DFT results

the reaction CH3CH(CH3)OH* → CH3CH(CH3)O* + H* on Ir(111) precovered with 1.9 hfac per nm², 1.61 nm² cell, hfac: hexafluoroacetylacetonate
functional: optB88-vdW//rev-vdW-DF2
remark: the same calculation in rev-vdW-DF2 missed its lab check on clean surfaces' barriers; any barrier to entering the layer is left out
energy of the transition state relative to the gas-phase reactant: -0.27 eV

CH3OH(ad) → CH3O(ad) + H(ad) on Cp/Rh(211) (Cp precoverage 1.7 × 10¹⁴ cm⁻²), periodic surface cell of 1.78 square nanometres
functional: r²SCAN+rVV10//rev-vdW-DF2
remark: the same calculation in rev-vdW-DF2 missed its lab check on clean surfaces' barriers; the search may have missed a lower arrangement of the layer; any barrier to entering the layer is left out; the slab's lower magnetic state isn't used
energy of the transition state relative to the gas-phase reactant: -0.29 eV